{"compound": "LaGaTiO5", "space_group": "C2/c", "system": "n-type carriers", "method": "HSE06+SOC", "Seebeck coefficient at 300 K (doping 1e+18 per cm³) [μV/K]": -562, "Seebeck coefficient at 300 K (doping 1e+19 per cm³) [μV/K]": -366, "Seebeck coefficient at 300 K (doping 1e+20 per cm³) [μV/K]": -193, "Seebeck coefficient at 300 K (doping 1e+21 per cm³) [μV/K]": -116}
{"compound": "germanium selenide", "space_group": "R-3m", "system": "n-type carriers", "method": "r²SCAN+SOC", "remark": "The undoped crystal's own electrons and holes change the coefficient by 10 μV/K or more up to 10¹⁹ per cm³ at 300 K, up to 10²⁰ at 600 K and up to 10²⁰ at 900 K, and the second set's often at heavier doping and lower temperature too. Those values hang on the gap, and on giving electrons and holes the same relaxation time. r2SCAN usually makes a gap too narrow. HSE06 gives these bands a gap of 0.19 eV", "Seebeck coefficient at 300 K (doping 1e+18 per cm³) [μV/K]": -115, "Seebeck coefficient at 300 K (doping 1e+19 per cm³) [μV/K]": -187, "Seebeck coefficient at 300 K (doping 1e+20 per cm³) [μV/K]": -144, "Seebeck coefficient at 300 K (doping 1e+21 per cm³) [μV/K]": -39}
{"compound": "Li5NBr2", "space_group": "Immm", "system": "n-type carriers", "method": "r²SCAN+SOC", "Seebeck coefficient at 300 K (doping 1e+18 per cm³) [μV/K]": -368, "Seebeck coefficient at 300 K (doping 1e+19 per cm³) [μV/K]": -181, "Seebeck coefficient at 300 K (doping 1e+20 per cm³) [μV/K]": -53}
{"compound": "Mg2CdO3", "space_group": "Cc", "system": "n-type carriers", "method": "r²SCAN+SOC", "Seebeck coefficient at 300 K (doping 1e+18 per cm³) [μV/K]": -347, "Seebeck coefficient at 300 K (doping 1e+19 per cm³) [μV/K]": -163, "Seebeck coefficient at 300 K (doping 1e+20 per cm³) [μV/K]": -46}
{"compound": "Ag3VSe2S2", "space_group": "Cmm2", "system": "n-type carriers", "method": "r²SCAN+SOC", "remark": "The undoped crystal's own electrons and holes change the coefficient by 10 μV/K or more up to 10¹⁸ per cm³ at 600 K and up to 10²⁰ at 900 K, and the second set's often at heavier doping and lower temperature too. Those values, of which some even have their sign reversed, hang on the gap, and on giving electrons and holes the same relaxation time. r2SCAN usually makes a gap too narrow. HSE06 gives these bands a gap of 1.57 eV; The electrons are so heavy that they may hop rather than move in bands, which the calculation assumes", "Seebeck coefficient at 300 K (doping 1e+18 per cm³) [μV/K]": -825, "Seebeck coefficient at 300 K (doping 1e+19 per cm³) [μV/K]": -627, "Seebeck coefficient at 300 K (doping 1e+20 per cm³) [μV/K]": -429, "Seebeck coefficient at 300 K (doping 1e+21 per cm³) [μV/K]": -233}
{"compound": "Ho2Be2SiO7", "space_group": "P-421m", "system": "electrons", "method": "HSE06", "Seebeck coefficient at 300 K (doping 1e+18 per cm³) [μV/K]": -416, "Seebeck coefficient at 300 K (doping 1e+19 per cm³) [μV/K]": -224, "Seebeck coefficient at 300 K (doping 1e+20 per cm³) [μV/K]": -75}
{"compound": "hexagonal Sb2Te", "space_group": "P-3m1", "system": "holes", "method": "r²SCAN+SOC", "remark": "The undoped crystal's own electrons and holes change the coefficient by 10 μV/K or more up to 10¹⁹ per cm³ at 300 K, up to 10²⁰ at 600 K and up to 10²⁰ at 900 K, and the second set's often at heavier doping and lower temperature too. Those values, of which some even have their sign reversed, hang on the gap, and on giving electrons and holes the same relaxation time. r2SCAN usually makes a gap too narrow", "Seebeck coefficient at 300 K (doping 1e+18 per cm³) [μV/K]": 53, "Seebeck coefficient at 300 K (doping 1e+19 per cm³) [μV/K]": 118, "Seebeck coefficient at 300 K (doping 1e+20 per cm³) [μV/K]": 75, "Seebeck coefficient at 300 K (doping 1e+21 per cm³) [μV/K]": 17}
{"compound": "double perovskite Ba2MgTeO6", "system": "holes", "method": "HSE06+SOC", "Seebeck coefficient at 300 K (doping 1e+18 per cm³) [μV/K]": 736, "Seebeck coefficient at 300 K (doping 1e+19 per cm³) [μV/K]": 538, "Seebeck coefficient at 300 K (doping 1e+20 per cm³) [μV/K]": 342, "Seebeck coefficient at 300 K (doping 1e+21 per cm³) [μV/K]": 156}
{"compound": "Ti3GaC2 MAX phase", "system": "holes", "method": "r²SCAN+SOC", "remark": "The undoped crystal's own electrons and holes change the coefficient by 10 μV/K or more up to 10²¹ per cm³ at 300 K, up to 10²¹ at 600 K and up to 10²¹ at 900 K, and the second set's often at heavier doping and lower temperature too. Those values hang on the overlap, and on giving electrons and holes the same relaxation time. r2SCAN can close a real gap. HSE06 gives these bands no gap", "Seebeck coefficient at 300 K (doping 1e+18 per cm³) [μV/K]": 13, "Seebeck coefficient at 300 K (doping 1e+19 per cm³) [μV/K]": 13, "Seebeck coefficient at 300 K (doping 1e+20 per cm³) [μV/K]": 12, "Seebeck coefficient at 300 K (doping 1e+21 per cm³) [μV/K]": 11}
{"compound": "BaAsS3", "space_group": "P21/c", "system": "electrons", "method": "HSE06+SOC", "Seebeck coefficient at 300 K (doping 1e+18 per cm³) [μV/K]": -686, "Seebeck coefficient at 300 K (doping 1e+19 per cm³) [μV/K]": -488, "Seebeck coefficient at 300 K (doping 1e+20 per cm³) [μV/K]": -291, "Seebeck coefficient at 300 K (doping 1e+21 per cm³) [μV/K]": -106}
{"compound": "BiAsSe3", "space_group": "R3m", "system": "holes", "method": "HSE06+SOC", "Seebeck coefficient at 300 K (doping 1e+18 per cm³) [μV/K]": 464, "Seebeck coefficient at 300 K (doping 1e+19 per cm³) [μV/K]": 287, "Seebeck coefficient at 300 K (doping 1e+20 per cm³) [μV/K]": 160, "Seebeck coefficient at 300 K (doping 1e+21 per cm³) [μV/K]": 42}
{"compound": "ZnInPS", "space_group": "R3m", "system": "n-type carriers", "method": "r²SCAN+SOC", "Seebeck coefficient at 300 K (doping 1e+18 per cm³) [μV/K]": -256, "Seebeck coefficient at 300 K (doping 1e+19 per cm³) [μV/K]": -97, "Seebeck coefficient at 300 K (doping 1e+20 per cm³) [μV/K]": -27}
{"compound": "ordered BiSbTe1.5Se1.5", "space_group": "R3m", "system": "n-type carriers", "method": "HSE06+SOC", "Seebeck coefficient at 300 K (doping 1e+18 per cm³) [μV/K]": -95, "Seebeck coefficient at 300 K (doping 1e+19 per cm³) [μV/K]": -113, "Seebeck coefficient at 300 K (doping 1e+20 per cm³) [μV/K]": -40}
{"compound": "CaBiO3", "space_group": "R3", "system": "holes", "method": "r²SCAN+SOC", "remark": "The holes are so heavy that they may hop rather than move in bands, which the calculation assumes", "Seebeck coefficient at 300 K (doping 1e+18 per cm³) [μV/K]": 749, "Seebeck coefficient at 300 K (doping 1e+19 per cm³) [μV/K]": 551, "Seebeck coefficient at 300 K (doping 1e+20 per cm³) [μV/K]": 354, "Seebeck coefficient at 300 K (doping 1e+21 per cm³) [μV/K]": 166}
{"compound": "ordered Sn0.75Ge0.25Te", "space_group": "R3m", "system": "n-type carriers", "method": "HSE06+SOC", "Seebeck coefficient at 300 K (doping 1e+18 per cm³) [μV/K]": -261, "Seebeck coefficient at 300 K (doping 1e+19 per cm³) [μV/K]": -131, "Seebeck coefficient at 300 K (doping 1e+20 per cm³) [μV/K]": -81, "Seebeck coefficient at 300 K (doping 1e+21 per cm³) [μV/K]": -45}
{"compound": "Ba8SrB6N12", "space_group": "Pm-3m", "system": "holes", "method": "r²SCAN+SOC", "Seebeck coefficient at 300 K (doping 1e+18 per cm³) [μV/K]": 623, "Seebeck coefficient at 300 K (doping 1e+19 per cm³) [μV/K]": 426, "Seebeck coefficient at 300 K (doping 1e+20 per cm³) [μV/K]": 242, "Seebeck coefficient at 300 K (doping 1e+21 per cm³) [μV/K]": 107}